First-principles data

At the SCAN level, 4H hexagonal Ag shows a density of states within about 0.4 eV of the Fermi level of 0.266 states/eV per atom.

According to r2SCAN+rVV10, Co3Si2 (No. 187) has a density of states within about 0.4 eV of the Fermi level of 0.648 states/eV per atom, a spin polarisation near the Fermi level of -31.42 % and a largest spin moment on one atom of 1.060 μB.

At the PBEsol level, TiNbTaCN2 (No. 6) (m/n superlattice, m = 1, n = 1) shows a density of states within about 0.4 eV of the Fermi level of 0.419 states/eV per atom.

At the LDA level, MnSSe (P2/m) shows a density of states within about 0.4 eV of the Fermi level of 0.562 states/eV per atom, a spin polarisation near the Fermi level of -21.55 % and a largest spin moment on one atom of 2.608 μB.

According to r2SCAN, GaAlNP (No. 6) (m/n superlattice, m = 1, n = 1) has a density of states within about 0.4 eV of the Fermi level of 0.053 states/eV per atom.

According to PBEsol, Fe2Al (No. 227) has a density of states within about 0.4 eV of the Fermi level of 0.979 states/eV per atom, a spin polarisation near the Fermi level of 14.37 % and a largest spin moment on one atom of 1.568 μB.

At the rSCAN level, Al2Y2SiGe (No. 12) (m/n superlattice, m = 2, n = 2) shows a density of states within about 0.4 eV of the Fermi level of 0.274 states/eV per atom.

At the PBE level, ZnPb4 (Ccce) (remark: doubtful) shows a density of states within about 0.4 eV of the Fermi level of 0.476 states/eV per atom.